Computed values

The niobium–fluorine complex (Nb_Zr–F_O) in monoclinic ZrO₂ (charge +1, spin 1/2, on the O site with 3 Zr at a mean 2.09 Å, about C1 symmetry, nucleus: Zr with 7 O at 2.05 to 2.31 Å, 3.5 Å from the atom with the most spin) was studied in DFT-HSE06 (remark: hardly checked against measurements for such a metal; the isotropic part is numerically unsure by about 3 MHz; the isotropic part lacks core polarization), where its ⁹¹Zr hyperfine interaction tensor eigenvalue closest to zero equals -4.20 MHz, its ⁹¹Zr principal hyperfine coupling constant of intermediate magnitude equals -4.83 MHz and its ⁹¹Zr hyperfine interaction tensor eigenvalue of greatest magnitude equals -5.67 MHz.
Within r²SCAN ΔSCF on HSE06 geometries, a Zr atom (bonded to 5 O at 1.98 to 2.20 Å; 8.6 Å from the defect's centre; 0.7 Å into the amorphous SiO2 from the SiO2/ZrO2 interface nearest the channel's upper face) at interstitial H (charge +1; 0.9 Å into the Si from the Si/SiO2 interface at the channel's upper face) in a stack of ZrO2/SiO2 on Si(001) (remark: atoms' shifts narrowly missed their lab check; one small model of the interface; a final state kept from drawing electrons into an empty level; without the defect, a final state kept from drawing electrons into an empty level) is found to have a Zr 3d binding energy shift with respect to the same atom without the defect of 0.06 eV.